Computed values

With DFT-r2SCAN, we obtain for a Ga atom (bonded to 5 O; 3.86 Å from the defect) at interstitial H (charge +1; as a hydroxyl; nearest metals Ga at 2.5 Å, Ga at 2.5 Å, In at 2.7 Å, In at 2.7 Å and In at 3.0 Å) in melt-quenched amorphous InGaZnO₄ (quench rate 3 K/ps) (remark: not checked against measurements; a learned potential made the glass; without the cell's charged background, about 0.2 eV higher per unit of positive charge; with the core hole its sign may differ) an initial-state chemical shift of the Ga 1s binding energy from its mean in the defect-free film of -0.04 eV and an initial-state Ga 1s core-level binding energy shift relative to the same atom in the defect-free structure of 0.02 eV.